DFT results

formula; symmetry; system; theory; remark; result
GaInO₃ II; -; -; r2SCAN+rVV10; -; calculated Kane energy of the transition across the least direct gap 3.14 eV
Ga2SeS; P3m1; -; r²SCAN; -; calculated Kane energy of the transition across the least direct gap 0.66 eV
pyrochlore lanthanum stannate; -; -; r²SCAN; -; calculated Kane energy of the transition across the least direct gap 0.00 eV
monoclinic CsSbSe₂; P2₁/c, no. 14; -; r²SCAN; -; calculated Kane energy of the transition across the least direct gap 0.00 eV
monoclinic Mo₂Ba₃O₈; C2, no. 5; -; r2SCAN+U; -; "calculated Kane energy of the transition across the least direct gap 0.00 eV; calculated height of the onset of absorption above the band gap 0.12 eV; birefringence at 589 nm 0.030; refractive index at 589 nm 2.19"
tetragonal MgRb₃H₅; I4/mcm, no. 140; -; r²SCAN; -; calculated Kane energy of the transition across the least direct gap 0.00 eV
triclinic HgTeO₃ (mercury(II) tellurite); P1̄, no. 2; gap: HSE06, wavelength: 589, thickness: 500; r²SCAN; -; calculated Kane energy of the transition across the least direct gap 0.01 eV
NaInW2O8; P2/c; gap: HSE06, wavelength: 589, thickness: 500; r²SCAN; -; calculated Kane energy of the transition across the least direct gap 0.13 eV
Zn2Te3O8; C2/c; gap: HSE06, wavelength: 589, thickness: 500; r²SCAN; -; calculated Kane energy of the transition across the least direct gap 0.75 eV
monoclinic TbS₂ (terbium disulfide); P2₁/c, no. 14; gap: HSE06, wavelength: 633, thickness: 500; r2SCAN+rVV10; 4f levels left out; calculated Kane energy of the transition across the least direct gap 0.00 eV
monoclinic SbAsTe₃; C2/m, no. 12; -; r2SCAN+rVV10; -; calculated Kane energy of the transition across the least direct gap 1.72 eV
MgCd4Te5; I-4; -; r²SCAN; -; calculated Kane energy of the transition across the least direct gap 11.87 eV